| crystal | symmetry | case | functional | remark | result |
|---|---|---|---|---|---|
| LaPd6Te2 | I4mm | (100)-oriented surface, thickness t = 4.1 Å | BEEF-vdW | - | work function 4.2 eV |
| TaCu2Al | P4mm | (110)-oriented surface, thickness t = 8.0 Å | r²SCAN+SOC | - | DOS near E_F (about ±0.2 eV) 0.545 states/eV per atom |
| CaCuO2 | Cmmm | - | r2SCAN | - | volume 12 A^3/atom |
| HfZr2NbN4 | R-3m | - | PBEsol | without LO-TO splitting | highest phonon wavenumber at q = 0 (without LO–TO splitting) 533 cm⁻¹ |
| CaAu2In | P63/mmc | - | HSE06 | - | calculated band-gap energy 0.0 eV |
| La4Zr3O12 | R-3 | substitutional Cl impurity at the O site (4-fold site), on 1 of 24 sublattice sites | r2SCAN | - | mean shortest interatomic distance from the doping site 2.716 Å; volume change per atom 4.543 % |
| CaPSe3 | P21/c | (100)-oriented surface, thickness t = 11.3 Å | HSE06 | - | ionization energy 6.1 eV |
| Ta3W2 | I4/mmm | substitutional Nb impurity at the W site, on 1 of 10 sublattice sites | LDA | doubtful: it includes the strain energy of another functional's geometry | ΔE_sub 0.3 eV |